First-principles data

hybrid DFT (HSE06) gives Bi in place of As at the interface of Al0.5Ga0.5As on GaAs(001) (1.56×10¹⁴ per cm²) a segregation energy E_seg from the GaAs interior of 0.00 eV, a segregation energy E_seg from the Al0.5Ga0.5As interior of -0.16 eV, an energy of partitioning from GaAs into Al0.5Ga0.5As of 0.17 eV and a shift in band alignment of Al0.5Ga0.5As with respect to GaAs of 0.00 eV.
DFT (r2SCAN) predicts that the copper interstitial at the interface between AlAs and the GaAs(001) substrate (0.78 x 10^14 cm^-2) has a segregation energy E_seg from the GaAs interior of -0.10 eV and a segregation energy E_seg from the AlAs interior of 0.01 eV.